Ir₂NiSn (space group P4/mmm, #123)
functional: MACE-MPA-0 (machine-learned potential)
volume: 14.8 Å^3/atom

HfCo4Ge3 (space group I4/mmm)
functional: AM05
volume: 12.4 Å^3/atom

Cs2NaIrCl6 (space group Fm-3m)
functional: SevenNet-l3i5 (machine-learned potential)
VRH shear modulus G: 9.79 GPa
isotropic Young's modulus in the Voigt–Reuss–Hill (VRH) scheme: 25.29 GPa
C11: 32.83 GPa
C12: 13.97 GPa
C44: 10.04 GPa
Poisson's ratio (Hill): 0.292

NbWS3Se (space group P3m1)
functional: GFN1-xTB (tight binding)
remark: doubtful: it relaxed to a cell whose proportions differ from the given one's by over 8%
mean density of states in a window of roughly ±0.4 eV centred on EF: 0.538 states/eV per atom

Ba₂FeH₆ (space group Fm3̄m, #225)
functional: GGA-PBEsol
E_form: -0.54 eV per atom

K₃FeO₄ (potassium ferrate(V)) (space group I4/mmm, #139)
functional: LAK
computed Eg: 0.57 eV

ordered Zr₀.₇₅Ti₀.₂₅S₂ (space group R3̄m, #166), external pressure of 4 GPa
functional: HSE06+D3
computed minimum vertical band gap: 0.771 eV

In3Al4AsBi6 (space group R3m), +0.8% uniaxial strain along [0001]
functional: GAM
volume: 37.1 Å^3/atom